Simulation summary

HSE run on Mn2NiAl3 (space group P4/mmm) (remark: doubtful) finished: elastic tensor component C44 = 95.14 GPa, VRH Poisson's ratio = 0.180, longitudinal sound velocity vl (polycrystalline) = 6.353 km s⁻¹, polycrystalline shear wave velocity = 3.968 km s⁻¹, Debye temperature (elastic) = 536.6 K
PET-OMAD-S+D3(BJ) (machine-learned potential) run on silver titanium telluride (Ag4TiTe4) (space group I-42m) finished: elastic tensor component C44 = 6.82 GPa, VRH Poisson's ratio = 0.417, longitudinal sound velocity vl (polycrystalline) = 3.177 km s⁻¹, polycrystalline shear wave velocity = 1.197 km s⁻¹, Debye temperature (elastic) = 134.8 K
PET-OMat-S (machine-learned potential) run on Ta3RuCd2 intermetallic (space group P4/mmm) finished: elastic tensor component C44 = 87.68 GPa, VRH Poisson's ratio = 0.329, longitudinal sound velocity vl (polycrystalline) = 4.018 km s⁻¹, polycrystalline shear wave velocity = 2.026 km s⁻¹, Debye temperature (elastic) = 257.3 K
PET-OMat-S (machine-learned potential) run on Na2CaPbCl6 (space group R3) finished: elastic tensor component C44 = 11.40 GPa, VRH Poisson's ratio = 0.324, longitudinal sound velocity vl (polycrystalline) = 3.469 km s⁻¹, polycrystalline shear wave velocity = 1.770 km s⁻¹, Debye temperature (elastic) = 193.3 K
rVV10 run on Sn2TiSSe5 (space group P3m1) finished: elastic tensor component C44 = 8.95 GPa, VRH Poisson's ratio = 0.279
GGA-PBEsol run on LiHfPtAl intermetallic (space group F-43m) finished: elastic tensor component C44 = 113.3 GPa, VRH Poisson's ratio = 0.261, longitudinal sound velocity vl (polycrystalline) = 4.844 km s⁻¹, polycrystalline shear wave velocity = 2.756 km s⁻¹, Debye temperature (elastic) = 366.5 K
MACE-MPA-0 (machine-learned potential) run on Ti2AlRh intermetallic (space group P4/mmm) (remark: doubtful: it relaxed to a cell whose proportions differ from the given one's by over 8%) finished: elastic tensor component C44 = 72.28 GPa, VRH Poisson's ratio = 0.391
PET-MAD-S 1.6 (machine-learned potential) run on BaSbH (space group R3m) finished: elastic tensor component C44 = 24.33 GPa, VRH Poisson's ratio = 0.262, longitudinal sound velocity vl (polycrystalline) = 3.178 km s⁻¹, polycrystalline shear wave velocity = 1.804 km s⁻¹, Debye temperature (elastic) = 191.6 K
PET-OMAD-S (machine-learned potential) run on CuAu-ordered copper aluminium diselenide finished: elastic tensor component C44 = 36.25 GPa, VRH Poisson's ratio = 0.335, longitudinal sound velocity vl (polycrystalline) = 4.676 km s⁻¹, polycrystalline shear wave velocity = 2.329 km s⁻¹, Debye temperature (elastic) = 280.8 K
MACE-MPA-0 (machine-learned potential) run on sodium potassium sulfide (NaK3S2) (space group P-4m2) finished: elastic tensor component C44 = 4.78 GPa, VRH Poisson's ratio = 0.298, longitudinal sound velocity vl (polycrystalline) = 3.919 km s⁻¹, polycrystalline shear wave velocity = 2.103 km s⁻¹, Debye temperature (elastic) = 220.2 K
GGA-PBEsol run on cesium molybdenum chloride (Cs2MoCl5) (space group P4/mmm) (remark: not the ground state) finished: elastic tensor component C44 = 7.34 GPa, VRH Poisson's ratio = 0.242, longitudinal sound velocity vl (polycrystalline) = 2.712 km s⁻¹, polycrystalline shear wave velocity = 1.582 km s⁻¹, Debye temperature (elastic) = 162.6 K
EAM (force field) run on FeNiCu2 intermetallic (space group I-4m2) finished: elastic tensor component C44 = 90.99 GPa, VRH Poisson's ratio = 0.328, longitudinal sound velocity vl (polycrystalline) = 4.837 km s⁻¹, polycrystalline shear wave velocity = 2.449 km s⁻¹, Debye temperature (elastic) = 360.3 K
PET-OMAD-S (machine-learned potential) run on zirconium aluminum silicide (ZrAl2Si) (space group I4/mmm) finished: elastic tensor component C44 = 67.29 GPa, VRH Poisson's ratio = 0.214, longitudinal sound velocity vl (polycrystalline) = 6.923 km s⁻¹, polycrystalline shear wave velocity = 4.177 km s⁻¹, Debye temperature (elastic) = 540.5 K
GGA-PBEsol run on MgHg4S4Se (space group R3m) finished: elastic tensor component C44 = 13.20 GPa, VRH Poisson's ratio = 0.376, longitudinal sound velocity vl (polycrystalline) = 3.405 km s⁻¹, polycrystalline shear wave velocity = 1.520 km s⁻¹, Debye temperature (elastic) = 173.5 K
GGA-PBEsol run on hafnium ruthenium nitride (HfRu3N4) (space group Pm-3m) finished: elastic tensor component C44 = 0.82 GPa, largest local spin magnetic moment μ_spin = 0.610 Bohr magnetons, VRH Poisson's ratio = 0.442
PET-MAD-S 1.6 (machine-learned potential) run on SrGe2Bi (space group P4/mmm) finished: elastic tensor component C44 = 30.85 GPa, VRH Poisson's ratio = 0.314, longitudinal sound velocity vl (polycrystalline) = 3.254 km s⁻¹, polycrystalline shear wave velocity = 1.693 km s⁻¹, Debye temperature (elastic) = 191.6 K